Simulation summary

According to r²SCAN, a Ga atom (bonded to 5 O; 2.62 Å from the defect) at interstitial H (charge +1; as a hydroxyl; nearest metals Zn at 2.2 Å, In at 2.5 Å, In at 2.6 Å, Ga at 2.6 Å and In at 2.7 Å) in amorphous-phase InGaZnO4 (remark: not checked against measurements; a learned potential made the glass; without the cell's charged background, about 0.2 eV higher per unit of positive charge; with the core hole its sign may differ) has an initial-state ΔBE(Ga 1s) vs. the Ga mean in the defect-free film of 0.07 eV and an initial-state chemical shift of the Ga 1s XPS binding energy from the same atom's defect-free value of 0.50 eV.